Simulation summary

Q: What does r2SCAN + SOC give for CdTiSiO₅ [No. 15]?
A: The spin-orbit-induced spin splitting in the valence band is 0.00 meV, the VB spin-splitting coefficient α is 0.00 eV Å, the energy separation of the spin-split conduction bands is 0.00 meV and the conduction-band spin-splitting coefficient α is 0.00 eV Å.

Task: estimate the r2SCAN + SOC result for Zr₂N₂Se [No. 194].
Answer: spin-orbit-induced spin splitting in the valence band 0.00 meV, VB spin-splitting coefficient α 0.00 eV Å, energy separation of the spin-split conduction bands 0.00 meV and conduction-band spin-splitting coefficient α 0.00 eV Å